DFT (PBEsol) gives monoclinic BiLaO4 [P21/c, #14] a formation energy from the elements of -2.05 eV/atom.
MS-B86bl predicts that tetragonal AlPdMg4 [I422, #97] has a formation energy from the elements of -0.31 eV/atom.